* V3Rh2Pt (P4/mmm, No. 123): r2SCAN calculated E_g 0.00 eV
* MgPb2SnTe3S (Pm, No. 6): optB86b-vdW (remark: doubtful: it includes the strain energy of another functional's geometry) alloy formation enthalpy from the P2/m parent compounds MgPb2SnTe4 and MgPb2SnS4 26.85 meV per atom
* BaBiSbO6 (P312, No. 149): r²SCAN+D3(BJ)-ATM lowest Γ-point phonon frequency excluding acoustic modes (imaginary reported as negative) 91.28 cm⁻¹, orientationally averaged electronic relative permittivity ε_r,∞ 3.635, static refractive index n(0) averaged over directions 1.907, linear birefringence (e-ray index minus o-ray index) -0.226
* ZrAgAl (I4mm, No. 107): PBEsol orientationally averaged ρλ figure of merit 15.83 10⁻¹⁶ Ω m², ρ_0λ within the basal plane 14.36 10⁻¹⁶ Ω m², ρ_0 × λ (∥ c) 19.92 10⁻¹⁶ Ω m², ν_H 0.294, polycrystalline P-wave velocity 5.186 km/s, aggregate shear-wave velocity V_S 2.801 km/s
* BaHfS3 (Cmmm): HSE06 V/N 25.0 Å3/atom
* Zn2SnSeS3 (Cm, No. 8): PBEsol formation energy from the elements -0.58 eV/atom
* In6WO12 (R-3, No. 148), +1.5% biaxial strain in the (0001) plane: OFR2 calculated E_g 1.98 eV
* TiSnPtSe6 (P3m1, No. 156), +3.6% biaxial strain in the (0001) plane: rVV10 N(E) within ~0.2 eV of E_F 0.384 states/eV per atom, strain-induced change in total energy 22.50 meV per atom, average of the two in-plane principal stresses (tension taken as positive) 3.977 GPa
* Ge4C (R3m, No. 160), +1% biaxial strain in the (0001) plane: r2SCAN lowest Γ-point phonon frequency excluding acoustic modes (imaginary reported as negative) 54.20 cm⁻¹
* LuSc3S4F4 (I4mm): WC calculated direct band gap 0.751 eV
* Cu2InGaTe4 (I-4, No. 82), +0.75% biaxial strain in the (110) plane: r2SCAN V/N 29.1 Å3/atom
* Y2Au2Ga (Cmmm, No. 65): rev-vdW-DF2 V/N 22.0 Å3/atom